Computed values

W adatom on Al(111) by transition-state theory on RPBE (remark: the same calculation in r2SCAN+rVV10 missed its lab check on barriers; functionals disagree on its spin; the prefactor is assumed, and may be tenfold off) -> site-exchange rate per path with a top-layer atom, 25 °C 1.9e+11 s⁻¹